Rb4K2BiAs (P-6m2); r2SCAN+rVV10 shifted to the HSE06 gap; ordinary refractive index at 589 nm 2.50; nc(589 nm) 2.22
C12H19N3O5 (C2); r2SCAN+rVV10; nearest-neighbour H–O distance 0.98 Å; nearest-neighbour H–N distance 1.01 Å; nearest-neighbour C–H distance 1.08 Å; nearest-neighbour C–O distance 1.24 Å; nearest-neighbour C–N distance 1.33 Å; C–C nearest-neighbor distance 1.36 Å
W3NiB3 (Cmcm); r²SCAN; density of electronic states at εF 0.28 per eV per atom
KFePaO5 (C2/c); HSE06; max abs(m) in Fe atomic spheres 3.13 μ_B
C11H15Cl2N2O3Re (P21); r2SCAN+rVV10; nearest-neighbour N–H distance 1.03 Å; nearest-neighbour H–C distance 1.08 Å; nearest-neighbour C–O distance 1.22 Å; nearest-neighbour N–C distance 1.35 Å; nearest-neighbour Re–O distance 1.68 Å; nearest-neighbour Re–Cl distance 2.33 Å
C10H10Cl2N2O2 (P21); r2SCAN+rVV10; atomic volume 11 Å³ per atom
InTiVF6 (C2/c); r2SCAN+U; average volume of indium atoms by Bader partitioning 30.9 Å³; average volume of titanium atoms by Bader partitioning 8.3 Å³; average volume of vanadium atoms by Bader partitioning 10.9 Å³; average volume of fluorine atoms by Bader partitioning 16.2 Å³
CoNb2O6 (C2/m); r2SCAN+U shifted to the HSE06 gap; static index of refraction (electronic only) 2.37; electronic dielectric constant 5.60; index of refraction at 589 nm 2.49; birefringence in the long-wavelength limit 0.281; optical birefringence at 589 nm 0.328; Abbe number 14
Nb4RhPt3 (C2/m); r²SCAN; volume-specific absorption cross-section σ_abs/V of a small sphere in H₂O (400–700 nm) 11 μm²/μm³; volume-specific absorption cross-section σ_abs/V of a small sphere in H₂O (700–1350 nm) 4.3 μm²/μm³
Al2CS (I-42d); r²SCAN; energy separation ΔE to the next valence band 0.00 eV
Mg4PdAg5 (C2/m); r²SCAN; density of electronic states at εF 0.30 per eV per atom
MgCoZn2 (I4/mmm); r²SCAN; density of electronic states at εF 0.25 per eV per atom